Calculated properties

Q: What does an independent-particle absorption spectrum (r²SCAN, shifted to HSE06's gap) give for Ca3LiN4Nb (P-1, triclinic) (gap: HSE06, wavelength: 800, thickness: 500)?
A: The calculated offset of the absorption edge above Eg is 0.18 eV, the refractive index at 800 nm is 2.37 and the optical anisotropy Δn (800 nm) is 0.128.

Q: What does an independent-particle absorption spectrum (r²SCAN, shifted to r²SCAN+rVV10's gap) give for CaSnS2 (I41/amd) (gap: own, wavelength: 589, thickness: 500)?
A: The calculated offset of the absorption edge above Eg is 0.04 eV, the spread in the absorption edge across light polarizations is 1.14 eV, the abs. coeff. (589 nm) is 27.20 per μm, the photovoltaic efficiency limit for an absorber thickness of 500 nm is 24.4 %, the refractive index at 589 nm is 3.71 and the optical anisotropy Δn (589 nm) is 0.663.

Q: What does an independent-particle absorption spectrum (r²SCAN, shifted to HSE06's gap) give for C2LiSi (P-3m1, trigonal) (gap: HSE06, wavelength: 589, thickness: 500)?
A: The calculated offset of the absorption edge above Eg is 0.10 eV, the refractive index at 589 nm is 2.51 and the optical anisotropy Δn (589 nm) is 0.136.

Q: What does r2SCAN give for Na2PdTe2 (Cmc21, orthorhombic) (gap: own, wavelength: 2000, thickness: 500)?
A: The calculated offset of the absorption edge above Eg is 0.53 eV, the calculated Kane energy parameter of the lowest vertical band-to-band transition is 0.91 eV, the spread in the absorption edge across light polarizations is 0.13 eV, the abs. coeff. (2000 nm) is 0.00 per μm and the photovoltaic efficiency limit for an absorber thickness of 500 nm is 14.2 %.

Task: estimate the an independent-particle absorption spectrum (r²SCAN+rVV10, shifted to G0W0's gap) result for NaNbTe2 (P63/mmc, hexagonal).
Answer: calculated offset of the absorption edge above Eg 0.38 eV

Task: estimate the an independent-particle absorption spectrum (r²SCAN+rVV10, shifted to HSE06's gap) result for Bi3Cl3O2S (P4mm, tetragonal) (gap: HSE06, wavelength: 589, thickness: 500).
Answer: calculated offset of the absorption edge above Eg 0.00 eV, spread in the absorption edge across light polarizations 1.37 eV, abs. coeff. (589 nm) 16.46 per μm, photovoltaic efficiency limit for an absorber thickness of 500 nm 31.1 %, refractive index at 589 nm 3.41 and optical anisotropy Δn (589 nm) 1.364

Task: estimate the an independent-particle absorption spectrum (r²SCAN, shifted to HSE06's gap) result for NaCuHfSe3 (Cmcm) (gap: HSE06, wavelength: 589, thickness: 500).
Answer: calculated offset of the absorption edge above Eg 0.06 eV, refractive index at 589 nm 3.26 and optical anisotropy Δn (589 nm) 0.787